DFT results

the reaction Ru(cyclo[C(CH2CH2)CHCHCHCHCH])* → Ru* + cyclo[C(CH2CH2)CHCHCHCHCH]* on Ru(10-15) by optB88-vdW//rev-vdW-DF2 (remark: the same calculation in rev-vdW-DF2 missed its lab check; the barrier may be too low, as DFT didn't follow the whole path) => activation energy from the adsorbed reactant 1.04 eV
decomposition of adsorbed CF₃C(O)CO to adsorbed CF₃CO and adsorbed CO on the Rh(211) surface by RPBE//rev-vdW-DF2 => activation energy from the adsorbed reactant 0.58 eV
SiIN(CH₃)₂* dissociation into SiN(CH₃)₂* and I* on the Si-terminated C49-TiSi₂(021) surface (a < c < b) by rev-vdW-DF2 (remark: this method missed its lab check) => activation energy from the adsorbed reactant 0.32 eV
reaction AlH2(dmap)* → AlH(dmap)* + H* on Al/Ni-terminated NiAl(110), dmap: 1-dimethylamino-2-propoxide by rev-vdW-DF2 (remark: this method missed its lab check) => activation energy from the adsorbed reactant 0.08 eV, ETS relative to the gas-phase reactant -2.09 eV